Calculated properties

N_O substitutional defect near the SiO2/Al0.25Ga0.75N interface, polar-face model, 2.2 Å on the a-SiO2 side of interface 1, Al0.25Ga0.75N(0001) metal face, site bonded to 2 Si atoms
functional: HISS
remark: one site in one model; shallow levels aren't counted; includes a wider rearrangement of the stack
stable charge state at the VBM of Al0.25Ga0.75N: 2 e
thermodynamically stable charge state at E_F = E_CBM in Al0.25Ga0.75N: -1 e

interstitial H near the interface of Si3N4 on the polar faces of Al0.25Ga0.75N, 0.1 Å into the amorphous Si3N4 from interface 2, the N face, (000-1), of Al0.25Ga0.75N against Si3N4, bonded to 1 N at charge +1, bonded to 1 Si at charge -1
functional: HISS
remark: one site in one model; shallow levels aren't counted
stable charge state at the VBM of Al0.25Ga0.75N: 1 e
thermodynamically stable charge state at E_F = E_CBM in Al0.25Ga0.75N: -1 e

an O vacancy near the interface of Al2O3 on Al0.25Ga0.75N(0001), 3.1 Å into the amorphous Al2O3 from interface 1, the Ga face, (0001), of Al0.25Ga0.75N against Al2O3, at a site bonded to 3 Al
functional: r²SCAN
remark: one site in one model; shallow levels aren't counted; a lower structure may be missing
stable charge state at the VBM of Al0.25Ga0.75N: 2 e
thermodynamically stable charge state at E_F = E_CBM in Al0.25Ga0.75N: 0.00 e